Relaxed structures from a DFT study of Cd on Ga's site next to S on P's site in GaP (F-43m)

They can include metastable forms and reference structures, such as a clean host or a free molecule. Learned potentials proposed many of the starting structures, and made any amorphous part.

A periodic cell (CdGa127P127S), relaxed in HSE06:
256
Lattice="-10.9302 10.9302 10.9302 10.9302 -10.9302 10.9302 10.9302 10.9302 -10.9302" pbc="T T T"
Ga 10.903 8.137 -8.137
P 12.311 6.81 -6.81
P 9.564 9.58 -6.84
P 6.802 12.302 -6.804
Ga 5.467 5.468 -5.468
Ga 10.926 5.451 -5.451
Ga 8.201 8.198 -5.47
P 6.837 4.103 -4.103
P 12.298 4.093 -4.093
P 4.103 6.837 -4.104
P 9.566 6.833 -4.1
P 6.834 9.567 -4.103
P 4.087 12.298 -4.088
Ga 5.467 2.739 -2.739
Ga 10.929 2.728 -2.729
Ga 16.403 2.726 -2.727
Ga 8.199 5.467 -2.733
Ga 13.663 5.461 -2.727
Ga 5.469 8.2 -2.736
Ga 10.93 8.196 -2.729
Ga 2.726 10.929 -2.727
Ga 8.198 10.931 -2.734
Ga 5.463 13.663 -2.731
Ga 2.732 16.4 -2.73
P 1.459 1.44 -1.44
P 6.83 1.369 -1.369
P 12.298 1.366 -1.366
P 17.771 1.364 -1.364
P 4.127 4.128 -1.372
P 9.563 4.099 -1.366
P 15.031 4.098 -1.366
P 1.366 6.83 -1.368
P 6.843 6.843 -1.368
P 12.296 6.831 -1.365
P 4.1 9.563 -1.368
P 9.566 9.568 -1.367
P 1.363 12.297 -1.364
P 6.831 12.296 -1.367
P 4.097 15.03 -1.365
Ga 5.472 -0.001 0.001
Ga 10.932 0.001 -0.001
Ga 16.399 0.002 -0.003
Ga 8.197 2.732 -0.001
Ga 13.665 2.733 0
Ga 2.747 2.766 -0.028
Ga 5.479 5.482 -0.003
Ga 10.929 5.465 0.002
Ga 2.732 8.196 -0.003
Ga 8.203 8.204 0.001
Ga 5.466 10.928 -0.001
Ga 2.734 13.659 -0.001
Ga 0.001 16.388 0.001
P 6.836 -1.366 1.366
P 12.299 -1.363 1.363
P 17.763 -1.365 1.365
P 4.09 1.366 1.35
P 9.564 1.364 1.362
P 15.03 1.368 1.366
P 1.365 4.097 1.365
P 6.827 4.096 1.363
P 12.297 4.099 1.365
P -1.368 6.83 1.366
P 4.099 6.832 1.364
P 9.563 6.83 1.367
P 1.363 9.562 1.363
P 6.832 9.565 1.367
P -1.364 12.297 1.362
P 4.099 12.295 1.366
P 1.366 15.024 1.366
S 1.473 -1.473 1.473
P -1.44 1.44 1.459
Ga 5.484 -2.736 2.735
Ga 10.932 -2.727 2.727
Ga 16.395 -2.727 2.727
Ga 8.202 0.001 2.734
Ga 13.665 0.003 2.732
Ga 19.094 0.028 2.747
Ga 5.461 2.729 2.732
Ga 10.932 2.727 2.726
Ga 16.39 2.739 2.736
Ga -0.028 2.766 2.747
Ga 2.727 5.465 2.727
Ga 8.195 5.461 2.73
Ga 13.66 5.468 2.732
Ga -0.003 8.196 2.732
Ga 5.462 8.198 2.73
Ga 10.927 8.198 2.734
Ga -2.727 10.929 2.726
Ga 2.727 10.928 2.727
Ga 8.197 10.93 2.735
Ga -0.001 13.659 2.734
Ga 5.469 13.657 2.733
Ga -2.729 16.4 2.732
Ga 2.736 16.377 2.735
Ga 2.793 0.027 2.793
P 6.838 -4.104 4.103
P 12.297 -4.09 4.09
P 17.763 -4.094 4.094
P 4.12 -1.381 4.12
P 9.565 -1.366 4.099
P 15.028 -1.365 4.098
P 1.35 1.366 4.09
P 6.831 1.365 4.097
P 12.297 1.367 4.099
P -1.371 4.128 4.126
P 4.094 4.097 4.094
P 9.562 4.087 4.087
P 15.023 4.103 4.102
P -4.104 6.837 4.102
P 1.365 6.832 4.098
P 6.827 6.828 4.093
P 12.295 6.832 4.098
P -1.368 9.563 4.099
P 4.09 9.563 4.09
P 9.562 9.564 4.1
P -4.087 12.298 4.087
P 1.366 12.295 4.099
P 6.832 12.296 4.101
P -1.365 15.03 4.097
P 4.103 15.023 4.103
Ga 10.928 5.451 5.447
Ga 5.47 -5.47 5.47
Ga 10.933 -5.454 5.453
Ga 2.736 -2.736 5.484
Ga 8.203 -2.733 5.469
Ga 13.663 -2.73 5.462
Ga 0.001 -0.001 5.472
Ga 5.479 0.004 5.479
Ga 10.932 0.001 5.465
Ga 16.378 0.003 5.479
Ga -2.739 2.739 5.467
Ga 2.732 2.729 5.46
Ga 8.197 2.731 5.463
Ga 13.661 2.736 5.469
Ga -5.468 5.468 5.467
Ga -0.003 5.482 5.479
Ga 5.462 5.463 5.462
Ga -2.736 8.2 5.469
Ga 2.73 8.198 5.462
Ga 8.191 8.194 5.46
Ga -0.001 10.928 5.465
Ga 5.454 10.928 5.453
Ga -2.731 13.663 5.463
Ga 2.733 13.657 5.469
P 6.835 -6.835 6.834
P 12.3 -6.81 6.81
P 4.103 -4.104 6.838
P 9.565 -4.101 6.832
P 1.366 -1.366 6.836
P 6.838 -1.368 6.837
P 12.296 -1.367 6.831
P -1.369 1.369 6.83
P 4.097 1.365 6.831
P 9.564 1.367 6.831
P -4.103 4.103 6.837
P 1.364 4.096 6.827
P 6.827 4.093 6.827
P 12.294 4.103 6.834
P -1.368 6.843 6.843
P 4.093 6.828 6.827
P 9.559 6.803 6.802
P -4.103 9.567 6.834
P 1.367 9.565 6.831
P 6.81 9.56 6.81
P -6.804 12.302 6.802
P -1.367 12.296 6.831
P 4.101 12.296 6.832
Ga 10.954 -8.184 8.184
Ga 8.204 -5.473 8.204
Ga 13.666 -5.46 8.191
Ga 5.469 -2.733 8.203
Ga 10.931 -2.735 8.197
Ga 2.734 0.001 8.202
Ga 8.202 0.001 8.202
Ga -0.001 2.732 8.196
Ga 5.463 2.731 8.197
Ga 10.93 2.734 8.197
Ga -2.733 5.467 8.199
Ga 2.73 5.461 8.194
Ga 8.191 5.463 8.191
Ga -5.47 8.198 8.201
Ga 0.002 8.204 8.203
Ga 5.46 8.194 8.191
Ga 10.902 8.183 8.164
Ga -2.734 10.931 8.197
Ga 2.735 10.93 8.197
Ga 8.184 10.906 8.184
P 9.49 9.471 9.49
P 9.566 -6.841 9.566
P 6.832 -4.101 9.564
P 4.099 -1.366 9.565
P 9.564 -1.368 9.564
P 1.363 1.364 9.563
P 6.831 1.367 9.564
P -1.366 4.099 9.563
P 4.087 4.087 9.562
P 9.562 4.1 9.561
P -4.099 6.833 9.565
P 1.367 6.83 9.562
P 6.802 6.803 9.559
P 12.281 6.84 9.564
P -6.84 9.58 9.564
P -1.367 9.568 9.566
P 4.1 9.564 9.562
Cd 10.89 -10.89 10.89
Ga 5.454 -5.454 10.933
Ga 10.928 -5.469 10.927
Ga 2.727 -2.727 10.932
Ga 8.197 -2.735 10.931
Ga -0.001 0.001 10.932
Ga 5.466 0.001 10.932
Ga 10.929 -0.002 10.929
Ga -2.728 2.728 10.929
Ga 2.726 2.727 10.932
Ga 8.198 2.734 10.929
Ga -5.451 5.451 10.926
Ga 0.002 5.465 10.929
Ga 5.448 5.451 10.927
Ga -8.137 8.137 10.902
Ga -2.728 8.196 10.929
Ga 2.735 8.198 10.927
Ga 8.164 8.183 10.902
Ga 8.184 -8.184 10.954
P 6.81 -6.81 12.3
P 4.09 -4.09 12.297
P 1.363 -1.363 12.299
P 6.832 -1.367 12.295
P -1.366 1.366 12.298
P 4.1 1.367 12.297
P -4.093 4.093 12.298
P 1.365 4.099 12.297
P 6.834 4.103 12.294
P -6.81 6.81 12.311
P -1.365 6.831 12.296
P 4.098 6.832 12.295
P 9.564 6.84 12.28
Ga 8.192 -5.46 13.666
Ga 5.462 -2.73 13.663
Ga 2.732 0.003 13.665
Ga 0.001 2.733 13.665
Ga 5.469 2.736 13.66
Ga -2.727 5.461 13.663
Ga 2.732 5.468 13.66
P 4.099 -1.365 15.028
P 1.366 1.368 15.03
P -1.366 4.098 15.031
P 4.103 4.103 15.023
Ga 2.727 -2.727 16.395
Ga -0.003 0.003 16.399
Ga 5.479 0.003 16.378
Ga -2.726 2.726 16.402
Ga 2.736 2.739 16.39
P 4.094 -4.094 17.763
P 1.365 -1.365 17.763
P -1.364 1.364 17.771
Ga 2.747 0.028 19.094

A periodic cell (CdGa127P127S), relaxed in DD-r2SCAN (10.7% exact exchange):
256
Lattice="-10.8878 10.8878 10.8878 10.8878 -10.8878 10.8878 10.8878 10.8878 -10.8878" pbc="T T T"
Ga 10.86 8.105 -8.104
P 12.263 6.783 -6.783
P 9.527 9.542 -6.813
P 6.775 12.254 -6.776
Ga 5.446 5.447 -5.446
Ga 10.884 5.429 -5.429
Ga 8.169 8.166 -5.448
P 6.81 4.087 -4.086
P 12.25 4.076 -4.076
P 4.087 6.811 -4.087
P 9.528 6.806 -4.083
P 6.807 9.529 -4.087
P 4.071 12.25 -4.071
Ga 5.446 2.728 -2.728
Ga 10.887 2.717 -2.717
Ga 16.339 2.715 -2.715
Ga 2.725 5.448 -2.727
Ga 8.167 5.446 -2.721
Ga 13.61 5.44 -2.716
Ga 5.448 8.168 -2.724
Ga 10.887 8.164 -2.717
Ga 2.716 10.886 -2.716
Ga 8.166 10.888 -2.722
Ga 5.442 13.61 -2.72
Ga 2.722 16.336 -2.718
P 1.455 1.435 -1.435
P 6.803 1.363 -1.363
P 12.251 1.36 -1.36
P 17.702 1.358 -1.358
P 4.111 4.112 -1.365
P 9.526 4.083 -1.36
P 14.973 4.081 -1.36
P 1.361 6.803 -1.362
P 6.816 6.816 -1.362
P 12.248 6.804 -1.359
P 4.084 9.526 -1.362
P 9.529 9.53 -1.361
P 1.357 12.249 -1.358
P 6.804 12.248 -1.361
P 4.081 14.971 -1.359
Ga 5.451 -0.001 0.001
Ga 10.89 0.001 0
Ga 16.335 0.002 -0.002
Ga 8.165 2.722 0
Ga 13.612 2.722 0.001
Ga 2.737 2.755 -0.027
Ga 10.887 5.443 0.002
Ga 5.458 5.461 -0.002
Ga 2.721 8.163 -0.002
Ga 8.171 8.172 0.002
Ga -0.001 10.886 0
Ga 5.444 10.886 0
Ga 2.723 13.605 0
Ga 0.001 16.324 0.001
P 4.074 1.36 1.346
P 6.809 -1.361 1.362
P 12.251 -1.358 1.358
P 17.694 -1.36 1.36
P 9.526 1.359 1.358
P 14.972 1.362 1.362
P 1.359 4.081 1.36
P 6.8 4.08 1.359
P 12.249 4.082 1.361
P -1.363 6.803 1.362
P 4.083 6.805 1.36
P 9.525 6.804 1.362
P 1.357 9.524 1.358
P 6.805 9.527 1.362
P -1.359 12.249 1.358
P 4.083 12.247 1.361
P 1.361 14.966 1.362
S 1.468 -1.469 1.469
P -1.436 1.435 1.456
Ga 5.462 -2.725 2.726
Ga 10.89 -2.717 2.717
Ga 16.332 -2.717 2.717
Ga 8.17 0 2.724
Ga 13.612 0.002 2.722
Ga 19.02 0.027 2.737
Ga 5.439 2.718 2.722
Ga 10.889 2.716 2.716
Ga 16.327 2.728 2.726
Ga -0.028 2.755 2.737
Ga -2.728 5.448 2.726
Ga 2.716 5.443 2.717
Ga 8.163 5.44 2.72
Ga 13.607 5.447 2.723
Ga -0.003 8.163 2.722
Ga 5.441 8.166 2.72
Ga 10.885 8.166 2.725
Ga -2.717 10.886 2.716
Ga 2.716 10.885 2.717
Ga 8.165 10.887 2.725
Ga -0.001 13.605 2.724
Ga 5.447 13.604 2.723
Ga -2.719 16.336 2.722
Ga 2.725 16.313 2.726
Ga 2.783 0.028 2.783
P 6.811 -4.088 4.088
P 12.249 -4.075 4.075
P 17.694 -4.079 4.079
P 4.104 -1.376 4.105
P 9.528 -1.361 4.084
P 14.97 -1.36 4.083
P 1.345 1.36 4.075
P 6.804 1.359 4.082
P 12.249 1.362 4.084
P -1.366 4.112 4.112
P 4.078 4.081 4.079
P 9.525 4.071 4.072
P 14.965 4.087 4.087
P -4.088 6.81 4.087
P 1.359 6.805 4.083
P 6.8 6.801 4.078
P 12.247 6.805 4.083
P -1.362 9.526 4.084
P 4.074 9.526 4.075
P 9.525 9.526 4.085
P 1.361 12.247 4.084
P 6.806 12.248 4.086
P -4.071 12.25 4.072
P -1.359 14.971 4.082
P 4.087 14.964 4.088
Ga 5.449 -5.449 5.449
Ga 10.89 -5.433 5.433
Ga 8.171 -2.723 5.448
Ga 13.61 -2.72 5.441
Ga 10.889 0 5.445
Ga -2.728 2.728 5.447
Ga 2.722 2.718 5.44
Ga 8.166 2.72 5.443
Ga 13.608 2.725 5.449
Ga -5.447 5.447 5.447
Ga 5.441 5.441 5.442
Ga 10.885 5.429 5.427
Ga -2.725 8.168 5.449
Ga 2.719 8.166 5.441
Ga 8.16 8.162 5.44
Ga -0.001 10.886 5.445
Ga 5.432 10.885 5.433
Ga -2.721 13.61 5.443
Ga 2.722 13.604 5.448
Ga 2.725 -2.725 5.463
Ga 0.001 -0.001 5.452
Ga 5.458 0.003 5.459
Ga 16.314 0.002 5.459
Ga -0.003 5.461 5.459
P 6.808 -6.809 6.809
P 12.252 -6.784 6.784
P 4.087 -4.088 6.812
P 9.527 -4.086 6.807
P 1.361 -1.361 6.81
P 6.811 -1.363 6.812
P 12.248 -1.362 6.806
P -1.364 1.363 6.804
P 4.081 1.359 6.805
P 9.527 1.361 6.805
P -4.087 4.087 6.811
P 1.358 4.08 6.801
P 6.801 4.077 6.801
P 12.246 4.087 6.808
P -1.363 6.816 6.817
P 4.077 6.801 6.801
P 9.522 6.776 6.776
P -4.087 9.529 6.808
P 1.361 9.527 6.806
P 6.784 9.523 6.784
P -1.362 12.248 6.805
P 4.085 12.248 6.807
P -6.777 12.254 6.776
Ga 10.86 8.151 8.133
Ga 10.911 -8.153 8.153
Ga 8.172 -5.452 8.173
Ga 5.447 -2.723 8.172
Ga 10.888 -2.725 8.166
Ga 2.723 0 8.171
Ga 8.17 0.001 8.171
Ga -0.001 2.722 8.165
Ga 5.442 2.72 8.166
Ga 10.887 2.723 8.167
Ga -2.722 5.446 8.168
Ga 2.72 5.44 8.164
Ga 8.159 5.442 8.16
Ga -5.449 8.166 8.17
Ga 0.001 8.172 8.172
Ga 5.439 8.162 8.16
Ga -2.723 10.888 8.167
Ga 2.724 10.887 8.166
Ga 8.152 10.864 8.153
P 9.529 -6.815 9.53
P 6.806 -4.086 9.528
P 4.083 -1.361 9.529
P 9.527 -1.363 9.528
P 1.357 1.359 9.527
P 6.804 1.361 9.528
P -1.361 4.083 9.527
P 4.071 4.071 9.526
P 9.524 4.084 9.525
P -4.084 6.806 9.529
P 1.361 6.804 9.526
P 6.775 6.776 9.522
P 12.233 6.813 9.528
P 9.452 9.432 9.453
P -6.814 9.542 9.528
P -1.361 9.53 9.53
P 4.084 9.526 9.526
Cd 10.847 -10.848 10.848
Ga 8.152 -8.153 10.912
Ga 5.432 -5.433 10.891
Ga 10.885 -5.448 10.886
Ga 2.716 -2.717 10.891
Ga 8.165 -2.725 10.889
Ga -0.001 0.001 10.89
Ga 5.444 0 10.89
Ga -2.718 2.717 10.887
Ga 2.716 2.716 10.89
Ga 8.166 2.723 10.888
Ga -5.43 5.429 10.885
Ga 0.002 5.443 10.888
Ga 5.426 5.429 10.886
Ga -8.105 8.105 10.86
Ga -2.718 8.164 10.888
Ga 2.724 8.166 10.886
Ga 8.132 8.151 10.861
P 4.074 -4.075 12.25
P 6.805 -1.362 12.249
P 6.808 4.087 12.247
P -1.36 6.804 12.249
P 4.082 6.805 12.248
P 9.527 6.813 12.234
P 6.784 -6.784 12.253
P 1.357 -1.358 12.252
P -1.361 1.36 12.251
P 4.084 1.362 12.25
P -4.077 4.076 12.251
P 1.36 4.082 12.25
P -6.784 6.783 12.264
Ga 5.441 -2.72 13.61
Ga 2.721 0.002 13.613
Ga 0 2.722 13.613
Ga 5.448 2.725 13.608
Ga -2.717 5.44 13.611
Ga 2.722 5.447 13.608
P 4.083 -1.36 14.971
P 1.361 1.362 14.973
P -1.361 4.081 14.974
P 4.087 4.087 14.965
Ga 2.716 -2.717 16.333
Ga -0.003 0.002 16.336
Ga 5.458 0.002 16.315
Ga -2.716 2.715 16.34
Ga 2.725 2.728 16.328
P 4.078 -4.079 17.695
P 1.359 -1.36 17.695
P -1.358 1.358 17.703
Ga 2.737 0.027 19.021

A periodic cell (CdGa127P127S), relaxed in r2SCAN:
256
Lattice="-10.9039 10.9039 10.9039 10.9039 -10.9039 10.9039 10.9039 10.9039 -10.9039" pbc="T T T"
Ga 10.875 8.116 -8.116
P 12.281 6.793 -6.792
P 9.54 9.557 -6.823
P 6.785 12.272 -6.786
Ga 5.453 5.455 -5.454
Ga 8.18 8.178 -5.456
Ga 10.899 5.437 -5.437
P 6.82 4.093 -4.092
P 12.268 4.082 -4.082
P 4.092 6.821 -4.093
P 9.542 6.816 -4.088
P 6.817 9.543 -4.092
P 4.076 12.268 -4.076
Ga 5.453 2.732 -2.731
Ga 10.902 2.721 -2.721
Ga 16.363 2.719 -2.719
Ga 13.63 5.448 -2.72
Ga 8.178 5.454 -2.725
Ga 5.455 8.18 -2.728
Ga 10.902 8.176 -2.721
Ga 2.719 10.902 -2.719
Ga 8.177 10.904 -2.726
Ga 5.449 13.629 -2.724
Ga 2.725 16.36 -2.722
P 1.457 1.437 -1.437
P 6.812 1.365 -1.365
P 12.268 1.362 -1.362
P 17.728 1.36 -1.359
P 4.116 4.118 -1.367
P 9.54 4.089 -1.362
P 14.994 4.087 -1.361
P 1.362 6.813 -1.364
P 6.826 6.826 -1.364
P 12.266 6.814 -1.361
P 4.089 9.54 -1.363
P 9.542 9.544 -1.362
P 1.358 12.267 -1.36
P 6.814 12.266 -1.363
P 4.086 14.993 -1.36
Ga 5.458 -0.001 0.002
Ga 10.905 0.001 0
Ga 16.359 0.002 -0.002
Ga 8.176 2.725 0
Ga 13.631 2.726 0.001
Ga 2.74 2.76 -0.027
Ga 5.466 5.469 -0.002
Ga 10.902 5.451 0.003
Ga 2.725 8.175 -0.002
Ga 8.183 8.184 0.002
Ga 5.452 10.902 0
Ga 2.727 13.625 0
Ga 0 16.348 0.002
P 4.08 1.362 1.348
P 6.819 -1.363 1.364
P 12.268 -1.36 1.361
P 17.72 -1.362 1.362
P 9.54 1.36 1.36
P 14.994 1.364 1.364
P 1.361 4.087 1.362
P 6.81 4.086 1.361
P 12.267 4.088 1.363
P -1.365 6.813 1.364
P 4.088 6.815 1.362
P 9.539 6.814 1.364
P 1.359 9.538 1.36
P 6.814 9.541 1.364
P -1.362 12.267 1.36
P 4.089 12.265 1.364
P 1.362 14.988 1.364
S 1.468 -1.469 1.47
P -1.438 1.437 1.459
Ga 5.47 -2.729 2.73
Ga 10.905 -2.721 2.721
Ga 16.355 -2.721 2.721
Ga 8.181 0 2.728
Ga 13.631 0.002 2.726
Ga 19.047 0.028 2.742
Ga 5.447 2.723 2.727
Ga 10.905 2.72 2.721
Ga 16.35 2.732 2.73
Ga -0.029 2.76 2.742
Ga 8.174 5.448 2.725
Ga 2.719 5.451 2.721
Ga 13.626 5.455 2.727
Ga -0.004 8.175 2.726
Ga 5.448 8.178 2.724
Ga 10.9 8.178 2.729
Ga -2.721 10.902 2.721
Ga 2.719 10.901 2.721
Ga 8.177 10.903 2.729
Ga -0.001 13.625 2.728
Ga 5.455 13.624 2.728
Ga 2.728 16.337 2.73
Ga -2.724 16.36 2.727
Ga 2.787 0.028 2.788
P 6.821 -4.094 4.095
P 12.267 -4.081 4.081
P 17.72 -4.085 4.085
P 4.11 -1.378 4.112
P 9.542 -1.363 4.09
P 14.991 -1.362 4.09
P 1.346 1.362 4.081
P 6.814 1.361 4.088
P 12.267 1.364 4.091
P -1.369 4.118 4.118
P 4.084 4.087 4.085
P 9.538 4.077 4.078
P 14.986 4.093 4.094
P -4.094 6.82 4.094
P 1.361 6.815 4.09
P 6.809 6.811 4.084
P 12.264 6.815 4.089
P -1.365 9.54 4.091
P 4.079 9.54 4.081
P 9.539 9.54 4.091
P -4.078 12.268 4.078
P 1.362 12.265 4.09
P 6.815 12.266 4.092
P -1.362 14.993 4.088
P 4.093 14.986 4.095
Ga 10.906 -5.441 5.441
Ga 13.629 -2.724 5.45
Ga 2.725 2.723 5.448
Ga 5.448 5.449 5.45
Ga 10.9 5.437 5.435
Ga 2.722 8.178 5.45
Ga 8.171 8.174 5.448
Ga 5.439 10.901 5.441
Ga 5.456 -5.457 5.458
Ga 2.728 -2.729 5.471
Ga 8.183 -2.727 5.457
Ga 0 -0.001 5.46
Ga 5.466 0.003 5.467
Ga 10.905 0 5.453
Ga 16.337 0.003 5.467
Ga -2.733 2.732 5.455
Ga 8.177 2.724 5.451
Ga 13.627 2.729 5.457
Ga -5.456 5.455 5.455
Ga -0.004 5.469 5.467
Ga -2.73 8.18 5.457
Ga -0.002 10.902 5.453
Ga -2.725 13.63 5.451
Ga 2.726 13.624 5.457
P 6.818 -6.819 6.819
P 12.27 -6.794 6.794
P 4.093 -4.094 6.822
P 9.541 -4.092 6.817
P 1.362 -1.363 6.821
P 6.82 -1.365 6.822
P 12.265 -1.364 6.816
P -1.366 1.365 6.814
P 4.086 1.361 6.815
P 9.54 1.363 6.816
P -4.094 4.093 6.821
P 1.359 4.086 6.812
P 6.81 4.083 6.812
P 12.263 4.093 6.819
P -1.365 6.826 6.828
P 4.082 6.811 6.811
P 9.535 6.786 6.786
P -4.094 9.543 6.819
P 1.363 9.541 6.816
P 6.793 9.537 6.795
P -6.787 12.272 6.786
P -1.364 12.266 6.816
P 4.09 12.266 6.817
Ga 10.875 8.163 8.145
Ga 10.927 -8.165 8.165
Ga 8.183 -5.46 8.185
Ga 13.633 -5.447 8.173
Ga 5.455 -2.727 8.184
Ga 10.904 -2.729 8.178
Ga 2.727 0 8.183
Ga 8.181 0.001 8.183
Ga -0.001 2.725 8.178
Ga 5.449 2.724 8.179
Ga 10.902 2.727 8.179
Ga 2.723 5.447 8.176
Ga 8.171 5.449 8.172
Ga -2.727 5.454 8.18
Ga -5.457 8.178 8.182
Ga 0.001 8.184 8.184
Ga 5.446 8.174 8.173
Ga -2.728 10.904 8.179
Ga 2.727 10.903 8.178
Ga 8.163 10.88 8.165
P 9.543 -6.825 9.545
P 6.815 -4.092 9.542
P 4.088 -1.363 9.543
P 9.541 -1.365 9.542
P 1.358 1.36 9.542
P 6.814 1.363 9.542
P -1.364 4.089 9.541
P 4.076 4.077 9.54
P 9.538 4.09 9.539
P -4.09 6.816 9.543
P 1.363 6.814 9.54
P 6.785 6.786 9.537
P 12.25 6.823 9.542
P 9.466 9.446 9.467
P -1.364 9.544 9.544
P 4.09 9.54 9.54
P -6.824 9.557 9.542
Cd 10.861 -10.862 10.863
Ga 8.163 -8.165 10.929
Ga 10.901 -5.456 10.902
Ga 5.439 -5.441 10.907
Ga 2.719 -2.721 10.907
Ga 8.177 -2.729 10.905
Ga -0.002 0.001 10.907
Ga 5.452 0 10.907
Ga 10.902 -0.002 10.904
Ga -2.722 2.721 10.904
Ga 2.719 2.72 10.906
Ga 8.177 2.727 10.904
Ga -5.438 5.437 10.901
Ga 5.433 5.437 10.902
Ga 0.001 5.451 10.904
Ga -8.117 8.116 10.876
Ga -2.723 8.176 10.904
Ga 2.727 8.178 10.902
Ga 8.143 8.163 10.877
P 6.793 -6.794 12.271
P 4.079 -4.081 12.268
P 1.359 -1.36 12.27
P 6.814 -1.364 12.267
P -1.363 1.362 12.27
P 4.089 1.364 12.268
P -4.083 4.082 12.27
P 1.361 4.088 12.268
P 6.817 4.093 12.265
P -6.794 6.793 12.283
P -1.362 6.814 12.268
P 4.087 6.815 12.266
P 9.54 6.823 12.252
Ga 8.171 -5.447 13.634
Ga 5.448 -2.724 13.631
Ga 2.725 0.002 13.633
Ga 0 2.726 13.633
Ga 5.455 2.729 13.629
Ga -2.721 5.448 13.631
Ga 2.725 5.455 13.628
P 4.088 -1.362 14.993
P 1.362 1.364 14.995
P -1.363 4.087 14.996
P 4.092 4.093 14.988
Ga 5.466 0.003 16.339
Ga 2.719 -2.721 16.357
Ga -0.003 0.002 16.36
Ga -2.72 2.719 16.364
Ga 2.729 2.732 16.352
P 4.084 -4.085 17.721
P 1.361 -1.362 17.721
P -1.361 1.36 17.73
Ga 2.74 0.028 19.049
